Calculations on silicon-site zirconium in beta-Si$_3$N$_4$ (charge -1, spin 1/2, about Cs symmetry, nucleus: N with 3 Si at 1.73 to 1.76 Å, 3.16 Å from the atom with the most spin) with HSE yield a ¹⁴N isotropic hyperfine coupling constant of 23.5 MHz, a dipolar hyperfine coupling T of ¹⁴N (A∥ = A$_{iso}$ + 2T) of 1.26 MHz, a ¹⁴N NQCC of -2.16 MHz, an asymmetry parameter η of 0.26, a net unpaired spin inside the atomic Voronoi polyhedron of 0.048 electrons and a s-projected spin magnetization within the atom's PAW sphere of 0.007 electrons.